formula & case & functional & remark & result \\
\hline
reaction Ti(N(CH3)2)Cl2* → Ti(N(CH3)2)Cl* + Cl* on Al-terminated γ-TiAl(110) & - & optB88-vdW//rev-vdW-DF2 & this method puts whole depositions too far uphill & reaction energy relative to isolated adsorbed species, without coadsorbate interactions 0.45 eV \\
Si(110), with one H on each top Si atom & reaction BuSH → SBu* + H* (by S-H scission, opening one of the surface's Si-Si bonds; BuSH = butanethiol), 1.25 nm² cell & optB88-vdW//r2SCAN+rVV10 & not checked against measurements & energy change of reaction from isolated reactants to adsorbed products -0.43 eV \\